r²SCAN predicts that Zr3Ga4 (Immm) (+1% biaxial strain in the (001) plane, other dimensions held) has a mean distance to the nearest neighbour of 2.600 Å, a shortest distance from Zr to its first shell of neighbours of 2.805 Å and a longest distance from Zr to its first shell of neighbours of 3.255 Å. r²SCAN predicts that PtPd₃Ni₂Si₃ (Amm2) (under biaxial strain of +1.5% in the (001) plane, other dimensions fixed) has a mean distance to the nearest neighbour of 2.381 Å, a shortest distance from Pd to its first shell of neighbours of 2.388 Å and a longest distance from Pd to its first shell of neighbours of 2.937 Å. PBEsol gives FePd₂Cu (I4/mmm) (udud magnetic order) a mean distance to the nearest neighbour of 2.613 Å. PBEsol gives Ru₂CoSn (F4̄3m) (keeping the Fe₂CoSn lattice) a mean distance to the nearest neighbour of 2.552 Å and a mean distance from the Ru site to its 8 nearest neighbours of 2.552 Å. r²SCAN+D3(BJ) gives NaHS (Aem2) (keeping the AgHS lattice) a mean distance to the nearest neighbour of 1.776 Å and a mean distance from the Na site to its 2 nearest neighbours of 2.638 Å. HSE06 predicts that Pb₃MoO₆ (C2/m) (keeping the Ca₃MoO₆ lattice) has a mean distance to the nearest neighbour of 2.009 Å and a mean distance from the Pb site to its first shell of neighbours of 2.371 Å. r²SCAN gives In₃Au₂Sb₅ (C2/m) (keeping the In₃Ga₂Sb₅ lattice) a mean distance to the nearest neighbour of 2.886 Å and a mean distance from the Au site to its 6 nearest neighbours of 2.848 Å. PBEsol gives Fe₇Cr₆ (R3̄m) (keeping the Fe₇Mo₆ lattice) (remark: doubtful) a mean distance to the nearest neighbour of 2.445 Å and a mean distance from the Cr site to its first shell of neighbours of 2.766 Å.